crystal, space group, system, theory, remark, result
clean Al(111), -, "C atom (bonded to 3 H and O) of intact adsorbed MeOH, at a coverage of 0.91/nm²", r2SCAN+rVV10, -, bond length C-H 1.09 Å; bond length C-O 1.45 Å; height above the adsorbate-free surface's top heavy atom 3.2 Å
wurtzite AlN with Y on 41.7% of the cation sites, -, "stress-free, one quasi-random Al28Y20N48 cell, lowest unconstrained path found for polarization reversal in 48 formula units", DFT-LDA, not checked against measurements, switching barrier 34.2 meV per formula unit
H2O2 + SiH2(SiH3)2 → SiH(OOH)(SiH3)2 + H2 (in water), -, "un-ionized molecules at 1 M in pure water, without explicit solvation", r2SCAN-D4/SMD//B3LYP-D4, checked against only a few measurements, Gibbs energy of reaction at 25 °C -33.2 kJ/mol
amorphous InGaZnO4 (a-InGaZnO4), -, "O atom (bonded to 1 Ga and 3 Zn; 3.22 Å from the defect) at an O vacancy holding two H (charge +2; as one H on metal and a hydroxyl; the missing O was bonded to 2 In, 1 Ga and 1 Zn; nearest metals In at 2.0 Å, Zn at 2.1 Å, Ga at 2.3 Å, In at 2.8 Å and Zn at 3.2 Å)", DFT (r2SCAN), such values missed their lab check; a learned potential made the glass, quadrupole coupling C_Q of ¹⁷O 4.69 MHz; field-gradient asymmetry η 0.55
wurtzite GaN alloyed with Y at 33.3% of the cation sites, -, "(0001)-oriented film at 0% biaxial strain, single Ga32Y16N48 special quasirandom structure", DFT (PBEsol), not checked against measurements, electromechanical coupling kt² 11.4 %
clean Ru(0001), -, "reaction [C5H7O2]* + Ru(cymene)(chd) → [C5H7O2]Ru(cymene)* + chd (Ru(cymene)(chd) = (1,3-cyclohexadiene)(p-cymene)ruthenium) at a full inhibitor layer of acetylacetone (enol) (bound by Hacac → C5H7O2* + ½ H2; 2.5 per nm²), at a gas pressure of 10 Pa, in a 1.57 nm² simulation cell", transition-state theory on optB88-vdW//r2SCAN+rVV10, "not checked against measurements; from a constrained structure, not a true saddle; other bonds change too; the products lie above the transition state; with estimated vibrations", "log10 of the net rate per site in s⁻¹, ignoring competing reactions (150 °C) -23.3; log10 of the net rate per site in s⁻¹, ignoring competing reactions (250 °C) -18.9; log10 of the net rate per site in s⁻¹, ignoring competing reactions (350 °C) -15.9"
free-standing GaTe monolayer with an H adatom, -, -, hybrid DFT (HSE06), -, most stable charge with Fermi level in mid gap 1 e; highest stable charge 1 e; lowest stable charge -1 e
OH-terminated amorphous SiO2 (4.1 OH nm⁻²), -, "reaction [C5H9O2]* + Ru(EtCp)2 → EtCp* + [C5H9O2]Ru(EtCp) (Ru(EtCp)2 = bis(ethylcyclopentadienyl)ruthenium) at a full inhibitor layer of pivalic acid (bound by tBuCOOH + OH* → C5H9O2* + H2O; 2.8 per nm²), at a gas pressure of 10 Pa, in a 1.45 nm² simulation cell", transition-state theory on rev-vdW-DF2//r2SCAN+rVV10, "not checked against measurements; from a constrained structure, not a true saddle; one patch of a glass that a learned potential made; the slab has a lower form; with estimated vibrations", log10 of the rate constant of the reaction from the adsorbed state in s⁻¹ (250 °C) -33.7
Si–O bond cleavage in Si(OH)2F-OSi(OH)3 (SiO2 cluster model) by HF with acetic acid in aqueous solution, -, "reactants plus 3 explicit H2O, preformed etchant complex conc. 1 M, associative mechanism", ωB97M-V/SMD//B3LYP-D4, this method missed its lab check, "Gibbs energy barrier at 25 °C (largest rise from the reactants or any minimum reached first) 34.0 kJ/mol; log10 of the Eyring rate per bond in s⁻¹ (25 °C, 1 mol/L of preassociated etchant) 6.8"
tetragonal (P42/nmc) Hf0.5Zr0.5O2 with S on 3.12% of the anion sites, -, "fully relaxed, single Hf16Zr16O62S2 SQS", r2SCAN+rVV10, "the tetragonal cell is distorted, and is tetragonal only on average", effective coordination number of S 3.9; mean bond length of S 2.546 Å
the gas-phase reaction ZrEt3 → ZrEt2 + Et, -, -, CCSD(T)//PBE0-D3(BJ), not checked against measurements; a ground state's spin is unsure, bond dissociation enthalpy at 298 K 273.5 kJ/mol
gaseous MoF2(OH), -, name: difluoro(hydroxo)molybdenum, ωB97X-D3(BJ), -, Hirshfeld charge on the Mo atom 0.77 e; Hirshfeld charge on each F atom -0.29 e; Hirshfeld charge on the hydroxo ligand -0.19 e; Hirshfeld spin population on the Mo atom 2.73; Hirshfeld spin population on each F atom 0.09; Hirshfeld spin population on the hydroxo ligand 0.09
gaseous WBr3, -, name: tungsten tribromide, ωB97M-V//ωB97X-D3(BJ), -, W 5d share of the orbital emptied by vertical ionization 71 %; Br 4p share of the orbital emptied by vertical ionization 27 %; root-mean-square radius of the orbital emptied by vertical ionization 1.7 Å
Ge, Fd-3m, "coherent twin boundary on (111), with 2×10²⁰ free holes per cm³", PBEsol on r2SCAN geometries, not checked against measurements, fault energy 31.0 mJ/m²
titanium disilicide, "Fddd, no. 70", "C54 phase, b < a < c, (001)[110] shear, all other stress components relaxed", RPBE, -, true shear stress (at 1.4% shear strain) 1.08 GPa; true shear stress (at 3.5% shear strain) 2.70 GPa; true shear stress (at 7% shear strain) 5.47 GPa; true shear stress (at 10.5% shear strain) 8.23 GPa; true shear stress (at 14% shear strain) 10.8 GPa; true shear stress (at 17.5% shear strain) 12.9 GPa
cobalt disilicide, "Fm-3m, no. 225", "C1 (fluorite) structure, fully relaxed tensile deformation in the [221] direction", DFT (r2SCAN), -, true tensile stress (at 1% tensile strain) 2.37 GPa; true tensile stress (at 2.5% tensile strain) 5.90 GPa; true tensile stress (at 5% tensile strain) 11.1 GPa; true tensile stress (at 7.5% tensile strain) 14.7 GPa; true tensile stress (at 8.8% tensile strain) 14.9 GPa; true tensile stress (at 10% tensile strain) 14.5 GPa
the gas-phase reaction LaCp2(OEt) → LaCp2 + OEt, -, -, a collision-limit estimate on r2SCAN-D4//PBE0-D3(BJ), not checked against measurements, log10 of an upper bound on the high-pressure rate constant in s⁻¹ (200 °C) -31.0; log10 of an upper bound on the high-pressure rate constant in s⁻¹ (300 °C) -22.4; log10 of an upper bound on the high-pressure rate constant in s⁻¹ (400 °C) -16.3
prereaction complex for gas-phase formation of Cu(HCOO) and HI from CuI and HCOOH by protonolysis, -, S = 0, r2SCAN-D4//ωB97X-D3(BJ), not checked against measurements, enthalpy at 298 K relative to the separated reactants -128.6 kJ/mol
Al(Me-amd) adsorbed on Al-terminated θ-CuAl2(001) precovered with 10.9 Al per nm², -, "1.46 nm² cell, Me-amd: N,N'-dimethylacetamidinate", optB88-vdW//rev-vdW-DF2, the same calculation in rev-vdW-DF2 missed its lab check on clean surfaces; the surface itself rearranges, "formation energy (against Al(s), CH4(g), NH3(g) and H2(g)) 2.30 eV; change in adsorption energy from the clean surface (positive if weaker) -0.13 eV"
gas-phase reaction Hf(OMe)4(thf) → Hf(OMe)4 + THF, -, thf: tetrahydrofuran, PBE0-D3(BJ), -, Hf-O distance to the leaving ligand in the reactant 2.396 Å; total Wiberg-Mayer bond order to the leaving ligand 0.23; relaxed force constant of the bond that breaks 51 N/m; Bader charge on the leaving ligand in the reactant 0.03 e; electronic dissociation energy to unrelaxed fragments 92 kJ/mol
diamond (carbon), -, "substitutional F impurity (F_{C}), lowest-energy configuration for each charge state", hybrid DFT (HSE06), -, "change in formation energy at a hydrostatic volume change of -1.5% (charge -1, Fermi level at the valence band top) 318 meV; change in formation energy at a hydrostatic volume change of +1.5% (charge -1, Fermi level at the valence band top) -315 meV; change in formation energy at -2% biaxial strain in the (001) plane in the most favourable orientation (charge -1, Fermi level at the valence band top) 547 meV; change in formation energy at +2% biaxial strain in the (001) plane in the most favourable orientation (charge -1, Fermi level at the valence band top) -1037 meV; change in formation energy at -1% strain under uniaxial stress along [110] in the most favourable orientation (charge -1, Fermi level at the valence band top) 68 meV; change in formation energy at +1% strain under uniaxial stress along [110] in the most favourable orientation (charge -1, Fermi level at the valence band top) -304 meV"
zinc(II) oxide, -, "vanadium replacing Zn, charge +3, defect conc. 1E20 cm-3, w/o free-carrier scattering", PBEsol (partly with r2SCAN force constants) + T-matrix and Boltzmann transport, the same calculation in r2SCAN missed its lab check on dopants that give free carriers; the defect's scattering is probably a little low, mean phonon-defect scattering rate (1.5 THz) 4.9 ns⁻¹; mean phonon-defect scattering rate (2 THz) 25 ns⁻¹; mean phonon-defect scattering rate (3 THz) 120 ns⁻¹; mean phonon-defect scattering rate (4 THz) 110 ns⁻¹
Cl loss from adsorbed MoO2(NH)Cl to give MoO2(NH)* and Cl* on β-Mo2N(001) with Mo/N termination, -, -, r2SCAN+rVV10//rev-vdW-DF2, the same calculation in rev-vdW-DF2 missed its lab check; the program warned about an electronic state, activation barrier from the adsorbed reactant 0.21 eV
"Si(111), with one H on each top Si atom", -, "etch step (*Si)GeH(OH)2 → *Si(OH) + GeH(OH)(g) (GeH(OH) leaving), 1.15 nm² cell", RPBE//r2SCAN+rVV10, r2SCAN+rVV10 missed its lab check on desorption, reaction energy (to the separated products) 0.50 eV